First-principles data

- ZnH(OH) (Pnma), (010) slab: r2SCAN meta-GGA E_surf 0.38 J m-2